We ran vdW-DF-cx on NaLuTe2 (R-3m) and found that its hole effective mass (harmonic mean over directions) is 0.294 m_e. We ran LDA on CsKTeSe (P3m1) (+1.2% [11-20] uniaxial strain) (remark: doubtful) and found that its hole effective mass (harmonic mean over directions) is 1.268 m_e. When C46H54Si2 (P-1) is calculated with vdW-DF-C09 (remark: doubtful: the cell isn't fully relaxed), the hole effective mass (harmonic mean over directions) is 1.170 m_e. We ran r2SCAN+rVV10 on C10H14O4Pt (P-1) (at p = 1.5 GPa) (remark: doubtful) and found that its hole effective mass (harmonic mean over directions) is 1.618 m_e. When CF5NS2 (P-1) ((100) in-plane biaxial strain of +1%) is calculated with LDA (remark: doubtful), the hole effective mass (harmonic mean over directions) is 7.256 m_e. When C2H8N2 (P21/c) (at 1 GPa) is calculated with rVV10 (remark: doubtful: two programs disagree under rVV10), the hole effective mass (harmonic mean over directions) is 1.134 m_e. When Sr2ZnPAs (Cmc21) is calculated with BLYP, the hole effective mass (harmonic mean over directions) is 0.288 m_e. When NaZrPO5 (C2/c) ((001) in-plane biaxial strain of +3.6%) is calculated with LDA (remark: doubtful), the hole effective mass (harmonic mean over directions) is 0.886 m_e. We ran HSE06 on Y2SeO6 (I-42m) (remark: doubtful: two programs disagree under PBEsol) and found that its hole effective mass (harmonic mean over directions) is 1.732 m_e. When CI3F3Si (C2/m) is calculated with r2SCAN+D3(BJ), the hole effective mass (harmonic mean over directions) is 1.667 m_e. We ran PBEsol on Zn2OCl2 (Fddd) and found that its hole effective mass (harmonic mean over directions) is 1.261 m_e. We ran rVV10 on C6H3F3 (C2/c) (at p = 4.5 GPa) (remark: doubtful) and found that its hole effective mass (harmonic mean over directions) is 4.676 m_e. We ran r2SCAN+rVV10 on Ba3ZrTi2O9 (Amm2) (remark: doubtful) and found that its hole effective mass (harmonic mean over directions) is 1.411 m_e. We ran LDA on RbBrCl2 (R-3m) (-1% biaxial strain in the (0001) plane) and found that its hole effective mass (harmonic mean over directions) is 2.095 m_e, its E_strained − E_unstrained is 0.830 meV atom⁻¹ and its average in-plane stress (tensile positive) is -0.514 GPa. When chalcopyrite cadmium silicon phosphide (under uniaxial strain of -2.4% in the [110] direction, other dimensions fixed) is calculated with PBEsol, the hole effective mass (harmonic mean over directions) is 0.272 m_e, the E_strained − E_unstrained is 5.645 meV atom⁻¹ and the uniaxial stress (tension positive) is -3.665 GPa. Experimentally, unstrained CdSiP2 (chalcopyrite, I-42d) has a hole mass of 0.7 m_e. We ran GLLB-SC on SnBi4S7 (Cm) and found that its hole effective mass (harmonic mean over directions) is 0.543 m_e. We ran LDA on AgF2H (R-3m) (biaxially strained by +2% in the (0001) plane, cell otherwise fixed) (remark: doubtful) and found that its hole effective mass (harmonic mean over directions) is 4.877 m_e. When CsK2F3 (P-3m1) is calculated with r²SCAN (remark: doubtful), the hole effective mass (harmonic mean over directions) is 4.027 m_e. When Cd6HgSe7 (R3m) is calculated with r²SCAN, the hole effective mass (harmonic mean over directions) is 0.211 m_e. We ran optB88-vdW on In2AlPAs2 (P3m1) and found that its hole effective mass (harmonic mean over directions) is 0.111 m_e. We ran PBEsol on magnesium niobate (P-31m) (lattice parameters set to MgV2O6 values) (remark: doubtful: two programs disagree under PBEsol) and found that its hole effective mass (harmonic mean over directions) is 1.831 m_e. We ran PBEsol on Pb3STe2 (Immm) (biaxially strained by +3% in the (010) plane, cell otherwise fixed) and found that its hole effective mass (harmonic mean over directions) is 0.131 m_e, its E_strained − E_unstrained is 21.23 meV atom⁻¹ and its average in-plane stress (tensile positive) is 3.398 GPa. When Ca3Sn2O7 (I4/mmm) is calculated with PBEsol, the hole effective mass (harmonic mean over directions) is 1.176 m_e. When Cs2ZnSi (Cmcm) ((001) in-plane biaxial strain of -3%) is calculated with PBEsol+D3(BJ), the hole effective mass (harmonic mean over directions) is 0.459 m_e.